First-principles data

tetragonal Mn4Ta5Hf [P4/mmm, #123] / DFT-r2SCAN / nearest neighbours (Ta–Mn): 2.63 Å / nearest neighbours (Hf–Ta): 3.00 Å
tetragonal PaCeN2Se [I4mm, #107] / DFT-r2SCAN / nearest neighbours (Pa–N): 2.20 Å / nearest neighbours (Ce–N): 2.37 Å / nearest neighbours (Ce–Se): 3.35 Å
cubic InV6Si [Pm-3, #200] / DFT-r2SCAN / field gradient Vzz (V): 2.36 ×10²¹ V/m² / field gradient's asymmetry (V): 0.44 / quadrupole coupling size (V): 2.97 MHz / highest NQR line (V): 0.624 MHz / field gradient Vzz (In): 0.71 ×10²¹ V/m² / field gradient's asymmetry (In): 0.23
orthorhombic Co2Sc3Ge7 [Cmmm, #65] / DFT-r2SCAN / interband ε2 (3 eV): 17 / interband ε2 (5 eV): 11
orthorhombic NiCu2Se2 [Ibam, #72] / DFT-r2SCAN / nearest neighbours (Ni–Se): 2.41 Å / nearest neighbours (Cu–Se): 2.44 Å
orthorhombic CrSbTe3 [Pnma, #62] / DFT-HSE06 / calculated band gap: 0.96 eV
hexagonal Rb2GeSi3O9 [P63/m, #176] / DFT-r2SCAN / shear modulus: 61.2 GPa / Young's modulus: 151 GPa / Poisson ratio: 0.23 / density: 3.98 g/cm³ / hydrostatic bulk modulus: 92.4 GPa / universal anisotropy index: 0.23
hexagonal Al2AuPdTi2 [P-6m2, #187] / DFT-r2SCAN / electrons per atom (filled shells, Ti 3d): 2.8 / band centre from the Fermi level (filled shells, Ti 3d): -1.75 eV / electrons per atom (filled shells, Pd 4d): 9.2 / band centre from the Fermi level (filled shells, Pd 4d): -3.93 eV / electrons per atom (filled shells, Au 5d): 9.5 / band centre from the Fermi level (filled shells, Au 5d): -5.92 eV
C18H14N4O6Zn [P-1] / r2SCAN+rVV10 / energy above hull: 294 meV/atom / cohesive energy: 5.10 eV/atom / density: 1.87 g/cm³
Y2InSn [Amm2] / DFT-r2SCAN / electrons per atom (filled shells, Y 4d): 2.0 / band centre from the Fermi level (filled shells, Y 4d): -1.66 eV / electrons per atom (filled shells, In 5s): 1.2 / band centre from the Fermi level (filled shells, In 5s): -5.67 eV / electrons per atom (filled shells, In 5p): 2.4 / band centre from the Fermi level (filled shells, In 5p): -2.05 eV
triclinic Co2Fe5 [P-1, #2] / DFT-r2SCAN / formation energy: -0.10 eV per atom
triclinic C13H15AlN2 [P-1, #2] / r2SCAN+SOC / r2SCAN gap with the coupling: 2.09 eV
tetragonal Ag4Mg2Sr [I4/mmm, #139] / DFT-r2SCAN / plasma frequency: 5.20 eV / rms Fermi velocity: 7.48 ×10⁵ m/s / resistivity times mean free path: 15.4 ×10⁻¹⁶ Ω m² / lowest plasma frequency: 5.16 eV / highest plasma frequency: 5.26 eV / resistivity times mean free path along best axis: 15.1 ×10⁻¹⁶ Ω m²
monoclinic Sr2NCl3 [C2/m, #12] / r2SCAN+rVV10 shifted to the HSE06 gap / refractive index at long wavelengths: 1.82 / electronic permittivity: 3.31 / refractive index at 589 nm: 1.92 / birefringence at long wavelengths: 0.153 / birefringence at 589 nm: 0.272 / onset of direct absorption at 1 per μm: 2.15 eV
rhombohedral Tl2CsAsCl6 [R-3, #148] / r2SCAN+SOC / valence spin splitting: 0.00 meV / valence spin splitting coefficient α: 0.00 eV Å / conduction spin splitting: 0.00 meV / conduction spin splitting coefficient α: 0.00 eV Å
monoclinic NiCu5Cl12 [C2/m, #12] / r2SCAN+U+rVV10 / nearest neighbours (Cu–Cl): 2.28 Å / nearest neighbours (Ni–Cl): 2.35 Å
rhombohedral Ru3AgO12 [R3c, #161] / DFT-r2SCAN / electrons per atom (filled shells, Ag 4d): 9.6 / band centre from the valence band top (filled shells, Ag 4d): -3.08 eV / electrons per atom (filled shells, Ru 4d): 5.1 / band centre from the valence band top (filled shells, Ru 4d): -7.46 eV / electrons per atom (filled shells, O 2p): 4.5 / band centre from the valence band top (filled shells, O 2p): -4.55 eV
Zr2Ta4Ga3C3 [C2/c] / DFT-r2SCAN / mean Bader charge (Zr): 1.62 e / mean Bader charge (Ta): 1.33 e / mean Bader charge (Ga): -0.82 e / mean Bader charge (C): -2.04 e
monoclinic Au2AgLa8 [C2/m, #12] / DFT-r2SCAN / shear modulus: 15.5 GPa / Young's modulus: 40.8 GPa / Poisson ratio: 0.31 / density: 7.68 g/cm³ / hydrostatic bulk modulus: 35.5 GPa / universal anisotropy index: 0.72
orthorhombic CeCsCl4 [Cmcm, #63] / r2SCAN+U shifted to the HSE06 gap / onset of direct absorption at 1 per μm: 6.05 eV / calculated onset above band gap: 1.29 eV / onset of direct absorption at 10 per μm: 7.56 eV / direct absorption at 589 nm: 0.00 per μm / efficiency of an ideal solar cell 0.5 μm thick by direct absorption: 0.0 %
tetragonal PdZrSb2 [P4/nmm, #129] / DFT-r2SCAN / states at Fermi level with spin-orbit coupling: 0.27 per eV per atom
monoclinic FeSe2O6 [P21/c, #14] / r2SCAN+U / site moments (Fe): 3.49 μB
AuCrSe4 [P2/m] / DFT-r2SCAN / shear modulus: 30.5 GPa / Young's modulus: 74.1 GPa / Poisson ratio: 0.22 / density: 6.89 g/cm³ / hydrostatic bulk modulus: 40.8 GPa / universal anisotropy index: 0.78
orthorhombic Ga2Sr5 [Ibam, #72] / DFT-r2SCAN / volume: 37.1 Å³ per atom
monoclinic RuNiSi2 [P21, #4] / DFT-r2SCAN (remark: metallic, and in good metals electrons carry most of the heat) / bulk over shear modulus: 2.17 / longitudinal sound speed: 7.06 km/s / transverse sound speed: 3.77 km/s / mean sound speed: 4.21 km/s / Debye temperature: 548 K / minimum lattice thermal conductivity: 1.6 W/(m K)
orthorhombic AuLa [Pnma, #62] / DFT-r2SCAN / plasma frequency: 2.71 eV / rms Fermi velocity: 3.35 ×10⁵ m/s / resistivity times mean free path: 25.2 ×10⁻¹⁶ Ω m² / lowest plasma frequency: 2.46 eV / highest plasma frequency: 2.88 eV / resistivity times mean free path along best axis: 21.8 ×10⁻¹⁶ Ω m²
monoclinic ScSbO3 [C2/c, #15] / DFT-r2SCAN / formation energy: -2.56 eV per atom
orthorhombic SnCs2P2 [Ibam, #72] / r2SCAN+rVV10 / formation energy: -0.53 eV per atom
Cu8SiSe6 [Pmn21] / DFT-r2SCAN / energy above hull: 74 meV/atom / cohesive energy: 3.58 eV/atom / density: 6.31 g/cm³; vs experiment: Cu8SiSe6 (phase not stated): density 6.27 g/cm³ (theoretical density from X-ray cell)
Sc8C3N [R-3m] / DFT-r2SCAN / field gradient Vzz (C): 0.75 ×10²¹ V/m² / field gradient's asymmetry (C): 0.24 / field gradient Vzz (N): 0.88 ×10²¹ V/m² / field gradient's asymmetry (N): 0.00 / quadrupole coupling size (N): 0.435 MHz / highest NQR line (N): 0.326 MHz
monoclinic Zn2PbCs2Se4 [C2/m, #12] / r2SCAN+rVV10 / mean Bader charge (Cs): 0.78 e / mean Bader charge (Pb): 0.96 e / mean Bader charge (Zn): 0.79 e / mean Bader charge (Se): -1.02 e
La2SiO4Te [Pbcm] / DFT-r2SCAN / electrons per atom (filled shells, La 5d): 1.3 / band centre from the valence band top (filled shells, La 5d): -4.19 eV / electrons per atom (filled shells, La 4f): 0.2 / band centre from the valence band top (filled shells, La 4f): -3.28 eV / electrons per atom (filled shells, Si 3p): 0.9 / band centre from the valence band top (filled shells, Si 3p): -6.30 eV